Formula; Space group; System; Method; Remark; Result
triclinic Pb4AsI5; P-1; neutral lead antisite on the iodine site (site 1 of 3), 30-atom host supercell; r2SCAN+rVV10; -; calculated energy gap between occupied and unoccupied states 0.000 eV
orthorhombic YMoN3; Cmcm; sulfur at the nitrogen position (3-fold site), x_S = 16.7%; r2SCAN meta-GGA; -; calculated energy gap between occupied and unoccupied states 0.000 eV
monoclinic WAlO4; C2/m; beryllium at the aluminum position, 1/6 substitution; MS1; -; calculated energy gap between occupied and unoccupied states 0.000 eV
HfGeO4; C2/c; Rh substituting for Ge, 1 in 4; GW (G₀W₀@r2SCAN); -; calculated energy gap between occupied and unoccupied states 1.724 eV
orthorhombic Cu2ZnSiS4; Pmn2_1; arsenic at the sulfur position (site 1 of 3), 1/16 substitution; LC-ωPBE; -; "calculated energy gap between occupied and unoccupied states 5.378 eV; total spin moment per cell 1 μB; maximum local spin moment 0.278 μB"
tetragonal BaBr2F8; I-4; neutral fluorine vacancy (site 1 of 4), 44-atom host supercell; HSE06 hybrid DFT; -; "calculated energy gap between occupied and unoccupied states 2.762 eV; total spin moment per cell 1 μB; maximum local spin moment 0.328 μB"
hexagonal Y8CoIn3; P6_3mc; -; HSE06 hybrid DFT; -; calculated energy gap between occupied and unoccupied states 0.000 eV
zircon-type LuVO4; I4_1/amd; tungsten at the lutetium position, x_W = 16.7%; DSH; -; "calculated energy gap between occupied and unoccupied states 3.478 eV; total spin moment per cell 3 μB; maximum local spin moment 0.796 μB"
trigonal In5GaP4Sb2; P3m1; -; vdW-DF; -; calculated energy gap between occupied and unoccupied states 0.000 eV
TaPtAl; F-43m; neutral Pt-on-Ta antisite, 24-atom cell; HSE06 hybrid DFT; -; calculated energy gap between occupied and unoccupied states 0.000 eV
YTiNO2; I212121; neutral Ti vacancy, 40-atom cell; GW (G₀W₀@HSE06); -; calculated energy gap between occupied and unoccupied states 1.827 eV
rhombohedral Ga6N5P; R3; neutral phosphorus antisite on the gallium site (site 4 of 4), 24-atom host supercell; vdW-DF2; -; calculated energy gap between occupied and unoccupied states 0.458 eV
tetragonal In2Ga5Sb7; I-4m2; mercury at the gallium position (site 2 of 3), 1/10 substitution; DFT (PBEsol); -; calculated energy gap between occupied and unoccupied states 0.000 eV
Zr2PtS6; P-3m1; V substituting for Pt, 1 in 4; r2SCAN meta-GGA; -; calculated energy gap between occupied and unoccupied states 0.000 eV
rhombohedral PbTl2OsO6; R-3; -; WC; -; calculated energy gap between occupied and unoccupied states 0.000 eV
monoclinic Zn6SeTe5; Pm; neutral zinc antisite on the tellurium site (site 2 of 5), 24-atom host supercell; r2SCAN meta-GGA; -; calculated energy gap between occupied and unoccupied states 0.000 eV
hexagonal YAl3C3; P6_3/mmc; germanium at the aluminum position (3-fold site), 1/24 substitution; DFT (PBEsol); -; calculated energy gap between occupied and unoccupied states 0.000 eV
orthorhombic Ga4N2PAs; Pmm2; oxygen at the nitrogen position, x_O = 25%; HSE06 hybrid DFT; -; calculated energy gap between occupied and unoccupied states 0.000 eV
hexagonal BaPt; P6_3/mmc; -; SG4; -; calculated energy gap between occupied and unoccupied states 0.000 eV
BaSiSe3; C2/m; As substituting for Se (3-fold site), 4.17% As; r2SCAN0; -; "calculated energy gap between occupied and unoccupied states 2.544 eV; total spin moment per cell 1 μB; maximum local spin moment 0.366 μB"
monoclinic Ga8TeSe3S4; Pm; neutral gallium antisite on the selenium site (site 2 of 3), 32-atom host supercell; DFT-LDA; -; calculated energy gap between occupied and unoccupied states 0.000 eV
hexagonal delafossite ScCuO2; -; manganese at the copper position, 1/8 substitution; RS-DDH; -; "calculated energy gap between occupied and unoccupied states 1.391 eV; total spin moment per cell 4 μB; maximum local spin moment 3.639 μB"
hexagonal Sr2Au2PAs; P-6m2; -; HSE06 hybrid DFT; -; calculated energy gap between occupied and unoccupied states 0.000 eV
triclinic In2AlPAs2; P1; tin at the aluminum position (next to 4 As), 1/4 substitution; DFT (PBEsol); -; calculated energy gap between occupied and unoccupied states 0.000 eV
orthorhombic KCd2F5; Immm; oxygen at the fluorine position (3-fold site), 1/20 substitution; HSE06 hybrid DFT; -; "calculated energy gap between occupied and unoccupied states 3.263 eV; total spin moment per cell 1 μB; maximum local spin moment 0.891 μB"
orthorhombic ordered InP0.4As0.6; F222; selenium at the arsenic position (site 2 of 2), 1/9 substitution; DFT (PBEsol); -; calculated energy gap between occupied and unoccupied states 0.000 eV
trigonal SnHgS2; P3m1; bismuth at the sulfur position (site 1 of 2), 1/18 substitution; DFT (PBEsol); -; calculated energy gap between occupied and unoccupied states 0.000 eV
monoclinic LaSbP2; Cm; -; HSE06 hybrid DFT; -; calculated energy gap between occupied and unoccupied states 0.000 eV
orthorhombic ZrTe5; Cmcm; -; r2SCAN+D3(BJ); -; calculated energy gap between occupied and unoccupied states 0.000 eV
orthorhombic CrSi2; Fddd; -; r2SCAN+SOC; -; calculated energy gap between occupied and unoccupied states 0.136 eV
β-KP2SbSe6; P21; neutral P vacancy (site 2 of 2), 40-atom cell; DFT-LDA; -; calculated energy gap between occupied and unoccupied states 0.263 eV
CuMoO4-III; -; -; DFT-LDA; not the ground state; calculated energy gap between occupied and unoccupied states 0.000 eV